Simulation summary

When Be on Si's site next to interstitial O in 4H-SiC (P63mc) (4H polytype, charge -1, Cs symmetry, local vibrational mode: the 2nd highest of 4, mostly of atoms other than the defect's O and Be) is calculated with r2SCAN meta-GGA, the harmonic wavenumber is 1026 cm^-1 and the harmonic vibrational frequency with carbon-13 substituted for carbon-12 at a neighbouring site 1.36 Å from the defect's oxygen atom is 995 cm^-1.

When a Zn atom (with a share of the trapped electrons; neighbours O at 1.95, 2.00 and 2.27 Å; nearest metal Ga at 2.35 Å; 2.57 Å from the defect) at interstitial H (charge -1; as a hydroxyl; nearest metals Zn at 2.6 Å, In at 2.7 Å, Ga at 3.4 Å, Ga at 3.5 Å and Zn at 3.6 Å) in amorphous InGaZnO$_{4}$ with a low mass density of 5.24 g cm⁻³ is calculated with LAK on r²SCAN geometries (remark: such values missed their lab check; a learned potential made the glass; metals trap two of the electrons, and in HSE06 such forms are almost never as stable as charge +1; includes a lasting rearrangement of the glass), the ⁶⁷Zn C_Q is -30.1 MHz and the asymmetry η$_{Q}$ of the quadrupole coupling tensor is 0.88.

We ran DFT (PBEsol) on yttrium-doped HfO$_{2}$ in the polar Pca2_1 phase, Y on 6.25% of cation sites with compensating V_O on 1.56% of O sites (epitaxially strained to the (111) plane of the polar phase at +3% biaxial strain, in its own lowest-energy orientation, single Hf$_{30}$Y$_{2}$O$_{63}$ SQS) (remark: not checked against measurements) and found that its energy difference from the polar Pca2_1 film, E − E$_{film}$(Pca2_1) is 0.0 meV per formula unit.

When an ordered monolayer of the phosphonic acid C6H7O3P (R-PO(OH)2 → RPO3H* + H*, R = phenyl, H* on a surface anion) on unmodified GaN (10$\bar{1}$0) surface (coverage 4.06 molecules nm⁻², 2 per surface cell) is calculated with optB88-vdW on rev-vdW-DF2 geometries (remark: this kind of calculation missed its lab check; such changes were mostly too negative; protons moved, so the layer isn't quite the equation's product), the ΔWF upon coating (vacuum-level offset, band bending not included) is -0.10 eV.